| crystal | symmetry | system | method | remark | substitution energy [eV] |
|---|---|---|---|---|---|
| TaSnS2Se2 | Pm | P substituting for Se (next to 2 Sn and 1 Ta), 1 in 8 | PET-MAD-S 1.6 (machine-learned potential) | doubtful: it includes the strain energy of another functional's geometry | 1.3 |